Relaxed structures from a DFT study of Bi on Ge's site at the perfect screw dislocation in Ge (Fd-3m)

They can include metastable forms and reference structures, such as a clean host or a free molecule. Learned potentials proposed many of the starting structures, and made any amorphous part.

The defect in the dipole's cell (BiGe575, charge +1), relaxed in r2SCAN:
576
Lattice="21.2816 -19.7002 2.0054 20.7081 19.7002 -2.014 0 0 16.0607" pbc="T T T"
Ge 30.173 10.258 -1.009
Ge 27.838 9.49 -0.78
Ge 13.867 6.902 -0.656
Ge 13.873 9.36 -0.721
Ge 25.515 6.222 -0.574
Ge 16.188 10.206 -0.582
Ge 23.173 10.291 -0.568
Ge 25.487 13.592 -0.609
Ge 18.552 6.141 -0.486
Ge 20.865 6.987 -0.478
Ge 20.856 9.447 -0.523
Ge 16.188 12.667 -0.549
Ge 23.166 12.752 -0.516
Ge 18.502 13.509 -0.473
Ge 18.583 3.684 -0.34
Ge 18.479 15.967 -0.338
Ge 20.784 16.824 -0.315
Ge 20.72 19.278 -0.059
Ge 16.445 0.381 -0.029
Ge 40.818 0.406 -0.001
Ge 14.188 -0.475 0.052
Ge 5.839 0.47 0.084
Ge 30.084 0.578 0.177
Ge 25.749 -3.67 0.414
Ge 14.114 -2.938 0.375
Ge 5.715 2.918 0.374
Ge 36.081 3.628 0.391
Ge 33.766 2.765 0.507
Ge 28.065 -2.823 0.573
Ge 8.047 3.667 0.632
Ge 11.827 -6.294 0.746
Ge 11.835 -3.875 0.668
Ge 8.046 6.146 0.736
Ge 30.47 -6.991 0.87
Ge 31.356 6.981 0.868
Ge 31.36 9.44 0.946
Ge 10.362 9.412 1.016
Ge 9.473 -6.983 1.081
Ge 10.361 6.946 1.096
Ge 32.779 -6.175 1.23
Ge 28.999 6.296 1.201
Ge 12.697 10.189 1.24
Ge 32.782 -3.695 1.324
Ge 28.996 3.877 1.266
Ge 26.676 10.292 1.282
Ge 26.674 12.76 1.345
Ge 7.064 -2.775 1.438
Ge 12.752 2.797 1.407
Ge 15.05 6.107 1.401
Ge 17.362 9.403 1.443
Ge 24.349 9.478 1.422
Ge 15.014 13.482 1.447
Ge 22.038 6.174 1.537
Ge 17.369 6.944 1.494
Ge 24.353 7.019 1.455
Ge 19.678 10.246 1.484
Ge 19.669 12.704 1.529
Ge 21.982 13.549 1.517
Ge 4.75 -3.64 1.561
Ge 35.113 -2.939 1.585
Ge 26.697 2.989 1.56
Ge 15.069 3.645 1.553
Ge 10.753 -0.568 1.675
Ge 19.756 2.859 1.703
Ge 22.06 3.714 1.675
Ge 21.95 16.005 1.661
Ge 26.555 0.538 1.758
Ge 34.997 -0.49 1.861
Ge 17.536 -0.453 2.04
Ge 24.343 -0.404 1.989
Ge 2.294 0.438 1.986
Ge 12.97 0.369 1.966
Ge 19.836 0.406 1.985
Ge 37.313 0.376 1.976
Ge 6.974 -0.341 2.115
Ge 20.042 -16.84 2.27
Ge 22.347 -15.986 2.295
Ge 22.232 -3.7 2.312
Ge 17.593 -2.91 2.282
Ge 37.259 2.824 2.349
Ge 22.321 -13.528 2.433
Ge 19.953 -7.001 2.442
Ge 15.285 -3.755 2.385
Ge 24.543 -2.851 2.35
Ge 4.545 3.737 2.388
Ge 17.66 -12.764 2.473
Ge 24.636 -12.69 2.513
Ge 17.648 -10.302 2.527
Ge 24.632 -10.23 2.548
Ge 19.966 -9.461 2.485
Ge 15.301 -6.211 2.524
Ge 22.268 -6.16 2.454
Ge 15.339 -13.603 2.562
Ge 26.955 -6.931 2.629
Ge 10.625 -2.893 2.614
Ge 32.574 3.67 2.646
Ge 12.988 -9.493 2.733
Ge 26.95 -9.39 2.691
Ge 12.988 -7.043 2.74
Ge 29.328 -3.688 2.697
Ge 29.303 -6.161 2.817
Ge 30.349 0.673 2.758
Ge 9.2 3.005 2.766
Ge 32.557 6.134 2.796
Ge 9.103 0.595 3.049
Ge 30.175 10.268 3.013
Ge 33.983 -7.057 3.236
Ge 8.299 -6.129 3.16
Ge 30.219 3.053 3.19
Ge 11.55 6.11 3.175
Ge 8.315 -3.655 3.282
Ge 11.552 3.64 3.318
Ge 27.845 7.021 3.279
Ge 13.865 9.397 3.301
Ge 27.845 9.483 3.268
Ge 31.632 -2.909 3.358
Ge 13.872 6.931 3.367
Ge 16.19 10.214 3.434
Ge 23.169 10.282 3.444
Ge 25.483 13.579 3.393
Ge 18.544 6.132 3.526
Ge 25.521 6.21 3.462
Ge 20.859 6.98 3.533
Ge 20.852 9.439 3.489
Ge 16.182 12.673 3.466
Ge 23.164 12.742 3.495
Ge 18.496 13.517 3.544
Ge 36.285 -3.759 3.589
Ge 3.546 -2.837 3.629
Ge 16.261 2.818 3.62
Ge 25.529 3.751 3.59
Ge 38.592 -2.912 3.692
Ge 23.226 2.901 3.708
Ge 18.572 3.673 3.671
Ge 18.472 15.977 3.682
Ge 20.778 16.828 3.705
Ge 38.539 -0.454 3.931
Bi 28.036 -0.339 3.893
Ge 3.38 -0.394 3.983
Ge 20.997 -0.422 4.025
Ge 16.305 0.372 3.992
Ge 23.278 0.448 3.994
Ge 34.006 0.373 4.006
Ge 40.84 0.402 3.986
Ge 20.697 19.281 3.985
Ge 13.987 -0.491 4.101
Ge 5.638 0.457 4.066
Ge 23.522 -16.809 4.275
Ge 18.864 -16.028 4.314
Ge 18.76 -3.732 4.307
Ge 21.066 -2.877 4.286
Ge 31.801 -0.587 4.283
Ge 18.789 -6.189 4.444
Ge 25.702 -3.681 4.443
Ge 14.111 -2.939 4.389
Ge 5.713 2.92 4.392
Ge 36.073 3.647 4.423
Ge 18.832 -13.569 4.46
Ge 25.807 -13.506 4.523
Ge 21.149 -12.726 4.452
Ge 21.135 -10.267 4.496
Ge 23.454 -9.432 4.541
Ge 16.475 -7.027 4.519
Ge 23.438 -6.973 4.491
Ge 14.177 -12.776 4.62
Ge 16.483 -9.485 4.552
Ge 25.76 -6.145 4.594
Ge 11.778 -3.688 4.644
Ge 28.071 -3.014 4.626
Ge 33.753 2.801 4.561
Ge 28.129 -12.693 4.7
Ge 14.168 -10.323 4.69
Ge 28.13 -10.236 4.716
Ge 11.781 -6.167 4.748
Ge 7.992 3.856 4.688
Ge 8.002 6.275 4.768
Ge 30.473 -7 4.904
Ge 31.359 6.953 4.876
Ge 30.46 -9.46 4.973
Ge 10.367 9.42 5.035
Ge 31.355 9.42 4.957
Ge 9.466 -6.966 5.108
Ge 10.357 6.961 5.105
Ge 32.826 -6.305 5.233
Ge 29.042 6.148 5.233
Ge 32.84 -3.885 5.308
Ge 29.05 3.661 5.345
Ge 12.695 10.207 5.286
Ge 26.658 10.317 5.295
Ge 7.075 -2.817 5.418
Ge 15.049 6.09 5.414
Ge 24.342 9.478 5.437
Ge 26.657 12.773 5.364
Ge 12.763 2.758 5.454
Ge 17.368 6.938 5.51
Ge 24.342 7.02 5.473
Ge 17.362 9.4 5.456
Ge 19.68 10.244 5.497
Ge 19.673 12.705 5.539
Ge 15.018 13.483 5.472
Ge 21.989 13.552 5.528
Ge 4.756 -3.661 5.561
Ge 35.118 -2.94 5.6
Ge 26.698 2.961 5.622
Ge 15.078 3.623 5.572
Ge 22.03 6.177 5.552
Ge 9.072 0.548 5.689
Ge 19.747 2.86 5.715
Ge 22.051 3.719 5.692
Ge 21.962 16.012 5.671
Ge 35.202 -0.478 5.928
Ge 17.53 -0.457 6.004
Ge 6.856 -0.389 5.979
Ge 24.446 -0.405 6.031
Ge 19.812 0.405 5.974
Ge 37.457 0.377 6.006
Ge 12.852 0.324 6.13
Ge 2.289 0.435 6.054
Ge 26.714 0.536 6.092
Ge 20.048 -16.845 6.281
Ge 22.353 -15.997 6.306
Ge 22.233 -3.697 6.333
Ge 17.584 -2.911 6.288
Ge 22.326 -13.538 6.447
Ge 15.28 -3.762 6.403
Ge 24.545 -2.849 6.4
Ge 37.282 2.821 6.355
Ge 4.541 3.737 6.401
Ge 17.66 -12.755 6.493
Ge 24.641 -12.699 6.528
Ge 17.649 -10.296 6.546
Ge 19.967 -9.457 6.505
Ge 19.954 -6.998 6.463
Ge 15.299 -6.219 6.531
Ge 22.27 -6.157 6.475
Ge 15.341 -13.593 6.592
Ge 24.629 -10.241 6.565
Ge 26.945 -6.97 6.645
Ge 9.202 2.871 6.633
Ge 12.979 -9.496 6.717
Ge 26.956 -9.433 6.702
Ge 12.977 -7.036 6.704
Ge 32.513 3.639 6.701
Ge 29.297 -3.727 6.761
Ge 10.626 -3.022 6.777
Ge 32.525 6.115 6.823
Ge 29.28 -6.187 6.853
Ge 31.719 -0.615 6.944
Ge 30.172 10.254 7.022
Ge 10.724 -0.613 7.063
Ge 8.278 -6.125 7.186
Ge 31.641 -3.029 7.234
Ge 11.53 6.104 7.183
Ge 27.834 7.03 7.244
Ge 33.98 -7.037 7.306
Ge 8.275 -3.657 7.33
Ge 11.512 3.632 7.301
Ge 13.873 9.359 7.31
Ge 27.838 9.482 7.25
Ge 30.204 2.876 7.377
Ge 13.867 6.901 7.374
Ge 16.189 10.206 7.448
Ge 25.487 13.592 7.42
Ge 18.551 6.14 7.544
Ge 25.515 6.217 7.473
Ge 20.856 9.447 7.507
Ge 23.173 10.291 7.461
Ge 16.189 12.666 7.482
Ge 23.166 12.752 7.513
Ge 36.283 -3.761 7.603
Ge 3.567 -2.84 7.634
Ge 16.278 2.826 7.646
Ge 25.517 3.764 7.627
Ge 20.864 6.987 7.553
Ge 18.503 13.509 7.557
Ge 38.587 -2.91 7.719
Ge 23.216 2.897 7.719
Ge 18.583 3.683 7.691
Ge 18.48 15.967 7.693
Ge 20.784 16.824 7.715
Ge 33.853 0.324 7.87
Ge 38.542 -0.457 8.001
Ge 3.521 -0.393 8.005
Ge 20.954 -0.425 8.024
Ge 16.445 0.38 8.001
Ge 23.245 0.44 7.985
Ge 40.821 0.406 8.031
Ge 20.723 19.279 7.972
Ge 14.188 -0.476 8.081
Ge 27.861 -0.4 8.097
Ge 5.839 0.47 8.115
Ge 23.516 -16.807 8.301
Ge 18.877 -16.021 8.325
Ge 18.748 -3.729 8.32
Ge 21.053 -2.878 8.301
Ge 30.077 0.555 8.325
Ge 14.114 -2.939 8.406
Ge 5.715 2.918 8.405
Ge 36.078 3.625 8.424
Ge 18.841 -13.564 8.472
Ge 25.809 -13.506 8.549
Ge 21.155 -12.722 8.463
Ge 21.141 -10.265 8.51
Ge 16.462 -7.031 8.537
Ge 23.446 -6.968 8.507
Ge 18.777 -6.189 8.459
Ge 25.742 -3.677 8.463
Ge 33.763 2.758 8.545
Ge 14.15 -12.774 8.64
Ge 16.472 -9.49 8.569
Ge 23.458 -9.426 8.555
Ge 25.767 -6.139 8.607
Ge 28.06 -2.837 8.624
Ge 14.145 -10.306 8.704
Ge 11.835 -3.876 8.698
Ge 8.048 3.666 8.663
Ge 28.123 -12.673 8.768
Ge 28.127 -10.221 8.765
Ge 11.826 -6.295 8.777
Ge 8.047 6.144 8.768
Ge 30.472 -6.997 8.927
Ge 31.351 6.973 8.902
Ge 30.467 -9.46 8.997
Ge 31.358 9.434 8.977
Ge 9.472 -6.985 9.112
Ge 10.362 6.943 9.129
Ge 10.364 9.408 9.053
Ge 28.996 6.283 9.238
Ge 32.782 -6.176 9.264
Ge 28.984 3.863 9.316
Ge 12.699 10.188 9.271
Ge 26.675 10.293 9.31
Ge 32.788 -3.696 9.367
Ge 12.752 2.796 9.437
Ge 15.05 6.106 9.431
Ge 26.674 12.761 9.374
Ge 7.064 -2.775 9.468
Ge 17.369 6.944 9.524
Ge 24.348 7.026 9.491
Ge 17.362 9.403 9.473
Ge 24.346 9.483 9.453
Ge 19.678 10.247 9.514
Ge 15.016 13.482 9.478
Ge 21.982 13.55 9.546
Ge 4.75 -3.64 9.591
Ge 35.117 -2.94 9.618
Ge 26.705 2.928 9.622
Ge 15.069 3.645 9.583
Ge 22.036 6.174 9.569
Ge 19.669 12.704 9.559
Ge 10.753 -0.569 9.704
Ge 19.753 2.859 9.736
Ge 22.057 3.715 9.712
Ge 21.95 16.006 9.691
Ge 34.995 -0.49 9.898
Ge 24.368 -0.401 10.037
Ge 2.295 0.439 10.017
Ge 12.969 0.368 9.995
Ge 19.826 0.406 10.025
Ge 37.312 0.376 10.008
Ge 26.622 0.465 9.981
Ge 17.529 -0.455 10.073
Ge 6.974 -0.341 10.145
Ge 20.043 -16.839 10.301
Ge 22.348 -15.985 10.326
Ge 22.229 -3.703 10.343
Ge 17.59 -2.911 10.314
Ge 15.283 -3.757 10.416
Ge 24.534 -2.847 10.394
Ge 37.261 2.824 10.379
Ge 4.545 3.738 10.418
Ge 22.321 -13.527 10.464
Ge 17.657 -12.766 10.504
Ge 24.636 -12.689 10.544
Ge 19.964 -9.463 10.517
Ge 19.951 -7.003 10.474
Ge 22.265 -6.16 10.487
Ge 15.336 -13.607 10.594
Ge 17.646 -10.304 10.559
Ge 24.633 -10.228 10.58
Ge 15.299 -6.213 10.555
Ge 10.625 -2.893 10.644
Ge 26.95 -9.388 10.724
Ge 26.955 -6.93 10.663
Ge 32.551 3.645 10.68
Ge 12.985 -9.496 10.764
Ge 12.987 -7.046 10.771
Ge 29.315 -3.663 10.75
Ge 9.201 3.004 10.797
Ge 32.546 6.114 10.827
Ge 29.294 -6.138 10.858
Ge 30.103 0.598 10.966
Ge 30.175 10.27 11.043
Ge 9.103 0.594 11.079
Ge 8.299 -6.128 11.19
Ge 30.2 3.01 11.232
Ge 11.552 6.106 11.206
Ge 33.986 -7.058 11.269
Ge 8.315 -3.654 11.312
Ge 11.553 3.637 11.349
Ge 27.84 7.03 11.307
Ge 13.866 9.396 11.332
Ge 27.843 9.488 11.297
Ge 31.629 -2.899 11.39
Ge 13.873 6.93 11.397
Ge 25.483 13.58 11.422
Ge 25.519 6.212 11.49
Ge 20.852 9.441 11.519
Ge 16.19 10.214 11.465
Ge 23.167 10.288 11.474
Ge 16.183 12.672 11.497
Ge 23.163 12.746 11.525
Ge 36.288 -3.76 11.622
Ge 25.532 3.754 11.619
Ge 18.542 6.134 11.556
Ge 20.857 6.982 11.564
Ge 18.497 13.517 11.575
Ge 38.594 -2.912 11.723
Ge 3.546 -2.837 11.659
Ge 16.259 2.818 11.651
Ge 23.23 2.897 11.74
Ge 18.569 3.674 11.702
Ge 18.473 15.977 11.713
Ge 20.778 16.828 11.736
Ge 27.978 -0.347 11.906
Ge 38.541 -0.453 11.96
Ge 3.381 -0.393 12.014
Ge 16.299 0.372 12.024
Ge 23.279 0.443 12.029
Ge 33.981 0.374 12.029
Ge 40.841 0.403 12.016
Ge 20.698 19.281 12.015
Ge 13.983 -0.491 12.132
Ge 20.997 -0.422 12.058
Ge 5.638 0.458 12.097
Ge 23.523 -16.808 12.305
Ge 18.866 -16.027 12.344
Ge 18.759 -3.733 12.338
Ge 21.064 -2.877 12.317
Ge 31.77 -0.573 12.311
Ge 14.11 -2.939 12.42
Ge 5.713 2.92 12.422
Ge 18.834 -13.567 12.49
Ge 21.151 -12.722 12.482
Ge 21.14 -10.261 12.527
Ge 16.473 -7.03 12.55
Ge 23.451 -6.958 12.52
Ge 18.788 -6.19 12.475
Ge 25.743 -3.646 12.464
Ge 36.074 3.648 12.451
Ge 25.808 -13.505 12.554
Ge 16.479 -9.489 12.582
Ge 23.46 -9.42 12.571
Ge 25.772 -6.114 12.621
Ge 28.059 -2.782 12.591
Ge 33.757 2.802 12.587
Ge 14.167 -12.786 12.651
Ge 28.129 -12.692 12.73
Ge 14.164 -10.33 12.72
Ge 28.13 -10.235 12.746
Ge 11.778 -3.687 12.675
Ge 7.992 3.856 12.718
Ge 11.781 -6.166 12.778
Ge 8.002 6.275 12.798
Ge 30.469 -6.992 12.933
Ge 31.359 6.959 12.903
Ge 30.459 -9.454 13.004
Ge 31.357 9.424 12.986
Ge 9.466 -6.965 13.138
Ge 10.357 6.959 13.134
Ge 10.368 9.419 13.06
Ge 32.824 -6.303 13.262
Ge 32.837 -3.883 13.336
Ge 29.041 6.168 13.261
Ge 12.694 10.207 13.316
Ge 26.657 10.321 13.324
Ge 7.075 -2.816 13.449
Ge 29.036 3.693 13.352
Ge 15.049 6.09 13.445
Ge 26.657 12.776 13.394
Ge 12.763 2.758 13.486
Ge 17.368 6.938 13.541
Ge 24.339 7.029 13.495
Ge 17.362 9.4 13.487
Ge 24.34 9.485 13.465
Ge 19.68 10.245 13.528
Ge 15.018 13.483 13.501
Ge 4.756 -3.66 13.591
Ge 35.114 -2.94 13.629
Ge 26.709 2.934 13.628
Ge 15.078 3.623 13.603
Ge 22.029 6.178 13.581
Ge 19.673 12.705 13.57
Ge 21.989 13.553 13.559
Ge 9.072 0.549 13.721
Ge 19.746 2.862 13.744
Ge 22.051 3.72 13.717
Ge 21.962 16.012 13.702
Ge 35.196 -0.476 13.945
Ge 26.829 0.483 13.911
Ge 17.527 -0.457 14.034
Ge 6.856 -0.389 14.01
Ge 24.51 -0.388 14.038
Ge 19.806 0.406 14.001
Ge 37.452 0.378 14.031
Ge 2.29 0.436 14.084
Ge 12.852 0.324 14.162
Ge 20.05 -16.844 14.311
Ge 22.355 -15.995 14.336
Ge 17.584 -2.911 14.318
Ge 15.28 -3.761 14.434
Ge 22.244 -3.69 14.359
Ge 24.555 -2.835 14.41
Ge 37.283 2.822 14.383
Ge 4.542 3.737 14.431
Ge 22.328 -13.535 14.477
Ge 17.661 -12.753 14.523
Ge 19.969 -9.453 14.535
Ge 19.959 -6.994 14.492
Ge 22.276 -6.15 14.503
Ge 15.342 -13.592 14.621
Ge 24.643 -12.694 14.558
Ge 17.651 -10.294 14.575
Ge 24.633 -10.236 14.593
Ge 15.3 -6.218 14.561
Ge 12.98 -9.493 14.746
Ge 26.959 -9.423 14.73
Ge 12.978 -7.034 14.734
Ge 26.951 -6.958 14.666
Ge 29.274 -3.668 14.725
Ge 9.201 2.871 14.663
Ge 32.524 3.652 14.721
Ge 10.627 -3.021 14.808
Ge 32.53 6.125 14.85
Ge 29.274 -6.141 14.863
Ge 31.745 -0.622 14.931
Ge 10.724 -0.613 15.095
Ge 8.278 -6.124 15.216
Ge 11.53 6.105 15.212
Ge 33.98 -7.036 15.333
Ge 31.626 -3.026 15.256
Ge 11.511 3.632 15.332
Ge 27.833 7.042 15.269
Ge 8.276 -3.655 15.361
Ge 30.206 2.914 15.367
Ge 36.282 -3.76 15.631
Ge 25.517 3.772 15.613
Ge 38.585 -2.91 15.749
Ge 3.568 -2.841 15.665
Ge 16.279 2.826 15.677
Ge 23.22 2.9 15.742
Ge 33.858 0.328 15.893
Ge 38.538 -0.457 16.027
Ge 3.521 -0.393 16.036
Ge 20.964 -0.422 16.039
Ge 27.868 -0.395 16.026
Ge 23.261 0.44 15.978
Ge 23.516 -16.807 16.331
Ge 18.753 -3.727 16.349
Ge 21.059 -2.875 16.326
Ge 18.878 -16.02 16.354
Ge 18.843 -13.563 16.501
Ge 21.156 -12.721 16.492
Ge 21.143 -10.262 16.539
Ge 23.451 -6.963 16.535
Ge 18.78 -6.186 16.487
Ge 25.81 -13.505 16.578
Ge 16.475 -9.487 16.598
Ge 23.461 -9.423 16.584
Ge 16.465 -7.028 16.566
Ge 25.773 -6.133 16.632
Ge 14.154 -12.768 16.669
Ge 14.148 -10.301 16.733
Ge 28.123 -12.671 16.797
Ge 28.126 -10.218 16.791
Ge 30.466 -9.455 17.016
